When AlS in R3m is calculated with r2SCAN+rVV10, the net magnetic moment μ is 0.0 Bohr magnetons per atom.
When Cs2Zn3SnP4 in Ibam is calculated with r2SCAN, the incompressibility is 34 GPa.
When ordered InAs0.25P0.75 in Amm2, #38 is calculated with r2SCAN+rVV10, the formation energy E_f of the most favorable swap defect between two different elements is 3.24 eV.
We ran r2SCAN on Hf2Zr2Co2In5 in Pbam and found that its incompressibility is 105 GPa.